According to hybrid DFT (HSE06), orthorhombic Pd3Cu3Au2 (Cmmm) (+2% biaxial strain parallel to (001), zero out-of-plane strain) has a calculated energy gap of 0.00 eV.
According to r2SCAN+D4, triclinic C8H9FN2O3 (P-1) has a ΔHf of -0.47 eV per atom.
According to DFT (PBEsol), tetragonal Ba2Cu4Sn3Bi (P-4m2) has a DOS near EF (about ±0.2 eV) of 0.463 states/eV per atom.
According to mBEEF, CsHN2MoO9 (P21/c) has a calculated energy gap of 3.78 eV.